rubidium lithium bismuth antimonide Rb$_{4}$Li$_{2}$BiSb [Amm2, orthorhombic] | SevenNet-0+D3(BJ) (machine-learned potential) | transverse wave speed c$_{T}$ in a polycrystalline solid: 1.318 km s⁻¹ | θ$_{D}$^el: 128.9 K
WFe4 [Fmmm] | PET-OMat-S (machine-learned potential) | maximum zone-centre vibrational frequency of the computational cell: 285.8 1/cm